L12 Ni3Ge, -1.5% (111) biaxial strain by PBEsol (remark: doubtful: the average over energy may be far from the value at the Fermi level itself, and can even change the other way) => density of states within about 0.2 eV of the Fermi energy 0.572 states/eV per atom
La3Al2 (Immm), on the lattice of La3In2 by r2SCAN => density of states within about 0.2 eV of the Fermi energy 0.794 states/eV per atom, direction-averaged Drude plasma frequency 2.782 eV, mean ρ0 × λ over crystal directions 24.52 10⁻¹⁶ Ω m²
Ti3Co (Immm) by AM05 => density of states within about 0.2 eV of the Fermi energy 1.196 states/eV per atom, mean magnitude of the group velocity on the Fermi surface 2.414 10⁵ m/s
TiMo2Ru (I4/mmm), on the lattice of TiTa2Ru by r2SCAN => density of states within about 0.2 eV of the Fermi energy 0.533 states/eV per atom